PBEsol on HSE06 geometries gives interstitial Fe in diamond cubic Si (space group Fd-3m) (charge +1, spin 3/2, about C3v symmetry, nucleus: Si with 4 Si at 2.33 to 2.35 Å, 4.8 Å from the atom with the most spin) (remark: the isotropic part lacks core polarization) a ²⁹Si a<sub>iso</sub> of -0.52 MHz and a b(²⁹Si) (A∥ = a + 2b) of -1.46 MHz. HSE06 predicts that substitutional carbon on the silicon site adjacent to a silicon vacancy in zinc-blende Si<sub>0.5</sub>Ge<sub>0.5</sub> (space group F-43m, cubic) (an ordered alloy, charge -1, spin 1/2, about Cs symmetry, nucleus: Si with 4 Ge at 2.39 to 2.50 Å, 4.29 Å from the atom with the most spin, mean of 2 alike) (remark: the ground state is unsure; may be spin-contaminated; rough, as it's sensitive to the k-mesh; the isotropic part lacks core polarization) has a ²⁹Si a<sub>iso</sub> of 11.0 MHz and a b(²⁹Si) (A∥ = a + 2b) of 2.49 MHz.